formula & functional & total magnetic moment per atom [Bohr magnetons per atom] \\
\hline
triclinic Bi₂Rh & optB86b-vdW & 0.00 \\